Simulation summary

Compound & System & Functional & Remark & Result \\
\hline
amorphous In-Ga-Zn oxide (In:Ga:Zn = 2:1:3) & In atom (bonded to 5 O; 2.72 Å from the defect) at interstitial H (charge +1; as a hydroxyl; nearest metals In at 2.6 Å, Ga at 2.6 Å, In at 2.7 Å, In at 3.1 Å and In at 3.2 Å) & LAK on r2SCAN geometries & such values missed their lab check, which had only other elements; a learned potential made the glass; includes a lasting rearrangement of the glass & quadrupole coupling C_Q of ¹¹⁵In -146 MHz \\
amorphous mixed oxide of indium, gallium and zinc in the atomic proportions 3:1:1 & In atom (bonded to 5 O at 2.08 to 2.30 Å), no defects, quench #8 & LAK on r2SCAN geometries & such values missed their lab check, which had only other elements; a learned potential made the glass & quadrupole coupling C_Q of ¹¹⁵In -244 MHz \\
a-InZnO (In:Zn = 2:1) & In atom (bonded to 6 O; 3.93 Å from the defect) at an O vacancy (charge +2; the missing O was bonded to 4 In; nearest metals In at 2.4 Å, In at 2.4 Å, In at 2.7 Å, In at 2.9 Å and Zn at 3.6 Å) & HSE06 on r2SCAN geometries & such values missed their lab check, which had only other elements; a learned potential made the glass & quadrupole coupling C_Q of ¹¹⁵In -369 MHz \\
amorphous mixed oxide of indium, gallium and zinc in the atomic proportions 3:2:1 & In atom (neighbours O at 2.16, 2.20, 2.23, 2.27 and 2.29 Å; H at 1.84 Å; nearest metal Ga at 3.13 Å; 1.84 Å from the defect) at interstitial H (charge -1; as H on metal; nearest metals In at 1.8 Å, In at 1.9 Å, Ga at 2.9 Å, Ga at 3.0 Å and Ga at 3.1 Å) & LAK on r2SCAN geometries & such values missed their lab check, which had only other elements; a learned potential made the glass; usually not the lowest form at this charge; includes a lasting rearrangement of the glass & quadrupole coupling C_Q of ¹¹⁵In -200 MHz; field-gradient asymmetry η 0.38 \\
a-InZnO (In:Zn = 5:1) & In atom (bonded to 5 O; 2.31 Å from the defect) at an O vacancy (charge +2; the missing O was bonded to 3 In and 1 Zn; nearest metals In at 2.2 Å, In at 2.3 Å, Zn at 2.7 Å, In at 2.7 Å and In at 3.4 Å) & HSE06 on r2SCAN geometries & such values missed their lab check, which had only other elements; a learned potential made the glass & quadrupole coupling C_Q of ¹¹⁵In 129 MHz \\
amorphous mixed oxide of indium, gallium and zinc in the atomic proportions 2:1:2 & In atom (bonded to 6 O; 2.77 Å from the defect) at interstitial H (charge +1; as a hydroxyl; nearest metals Zn at 2.4 Å, In at 2.7 Å, In at 2.7 Å, In at 2.8 Å and Zn at 2.9 Å) & HSE06 on r2SCAN geometries & such values missed their lab check, which had only other elements; a learned potential made the glass & quadrupole coupling C_Q of ¹¹⁵In -339 MHz \\
amorphous In-Ga-Zn oxide (In:Ga:Zn = 1:2:1) & In atom (bonded to 6 O at 2.12 to 2.23 Å), defect-free, quenched sample 5 & r2SCAN with semicore states & such values missed their lab check, which had only other elements; a learned potential made the glass & quadrupole coupling C_Q of ¹¹⁵In 189 MHz \\
amorphous In-Ga oxide (In:Ga = 1:1) & In atom (bonded to 5 O; 3.09 Å from the defect) at interstitial H (charge +1; as a hydroxyl; nearest metals In at 2.5 Å, Ga at 2.7 Å, In at 2.7 Å, In at 2.8 Å and Ga at 2.9 Å) & LAK on r2SCAN geometries & such values missed their lab check, which had only other elements; a learned potential made the glass & quadrupole coupling C_Q of ¹¹⁵In 160 MHz \\
amorphous mixed oxide of indium, gallium and zinc in the atomic proportions 3:1:2 & In atom (with a share of the trapped electrons; neighbours O at 2.12, 2.13, 2.14 and 2.29 Å; nearest metal Ga at 2.64 Å; 1.69 Å from the defect) at an O vacancy (charge 0; the missing O was bonded to 2 In, 1 Ga and 1 Zn; nearest metals In at 1.7 Å, Ga at 1.8 Å, In at 2.7 Å, Zn at 2.7 Å and Ga at 3.6 Å) & LAK on r2SCAN geometries & such values missed their lab check, which had only other elements; a learned potential made the glass & quadrupole coupling C_Q of ¹¹⁵In -176 MHz; field-gradient asymmetry η 0.79 \\
amorphous mixed oxide of indium, gallium and zinc in the atomic proportions 1:4:1 & In atom (bonded to 5 O; to 6 O without the defect; 2.38 Å from the defect) at an O vacancy holding two H (charge +2; as one H on metal and a hydroxyl; the missing O was bonded to 1 In, 1 Ga and 2 Zn; nearest metals Zn at 1.9 Å, Zn at 2.0 Å, Ga at 2.2 Å, In at 2.4 Å and Ga at 3.5 Å) & LAK on r2SCAN geometries & such values missed their lab check, which had only other elements; a learned potential made the glass; the structure isn't a minimum in HSE06 & quadrupole coupling C_Q of ¹¹⁵In 269 MHz \\
amorphous In-Ga-Zn oxide (In:Ga:Zn = 2:1:1) & In atom (bonded to 6 O; 3.79 Å from the defect) at an O vacancy holding one H (charge -1; as H on metal; the missing O was bonded to 1 In, 1 Ga and 1 Zn; nearest metals Ga at 1.5 Å, In at 1.9 Å, Zn at 2.4 Å, Ga at 3.4 Å and Ga at 3.6 Å) & HSE06 on r2SCAN geometries & such values missed their lab check, which had only other elements; a learned potential made the glass; it may ionize in a larger cell; metals trap two of the electrons, and in HSE06 such forms are almost never as stable as charge +1 & quadrupole coupling C_Q of ¹¹⁵In 120 MHz \\
a-InZnO (In:Zn = 1:3) & In atom (bonded to 6 O; 3.46 Å from the defect) at interstitial H (charge -1; as H on metal; nearest metals Zn at 1.6 Å, Zn at 1.7 Å, Zn at 2.0 Å, Zn at 2.6 Å and Zn at 3.4 Å) & LAK on r2SCAN geometries & such values missed their lab check, which had only other elements; a learned potential made the glass; usually not the lowest form at this charge; the sign means little, as η is near 1 & quadrupole coupling C_Q of ¹¹⁵In 229 MHz \\
a-InGaO (In:Ga = 1:2) & In atom (bonded to 7 O at 2.14 to 2.43 Å), no defects, quench #3 & r2SCAN with semicore states & such values missed their lab check, which had only other elements; a learned potential made the glass; the sign means little, as η is near 1 & quadrupole coupling C_Q of ¹¹⁵In -118 MHz \\
amorphous In-Ga oxide (In:Ga = 2:1) & In atom (bonded to 6 O at 2.09 to 2.40 Å), defect-free, quenched sample 6 & LAK on r2SCAN geometries & such values missed their lab check, which had only other elements; a learned potential made the glass; the sign means little, as η is near 1 & quadrupole coupling C_Q of ¹¹⁵In 123 MHz \\
amorphous In-Ga-Zn oxide (In:Ga:Zn = 5:1:6) & In atom (bonded to 6 O; 3.68 Å from the defect) at interstitial H (charge -1; as a hydroxyl; nearest metals In at 2.7 Å, Zn at 2.7 Å, Ga at 2.8 Å, Zn at 2.8 Å and Zn at 3.3 Å) & DFT (r2SCAN) & such values missed their lab check, which had only other elements; a learned potential made the glass; it may ionize in a larger cell; metals trap two of the electrons, and in HSE06 such forms are almost never as stable as charge +1; the sign means little, as η is near 1 & quadrupole coupling C_Q of ¹¹⁵In -164 MHz; field-gradient asymmetry η 0.90 \\
a-In$_{2}$O$_{3}$ & In atom (bonded to 6 O; 3.50 Å from the defect) at an O vacancy (charge 0; the missing O was bonded to 4 In; nearest metals In at 2.0 Å, In at 2.1 Å, In at 2.3 Å, In at 2.8 Å and In at 3.4 Å) & HSE06 on r2SCAN geometries & such values missed their lab check, which had only other elements; a learned potential made the glass; the structure isn't a minimum in HSE06; it may ionize in a larger cell & quadrupole coupling C_Q of ¹¹⁵In 127 MHz \\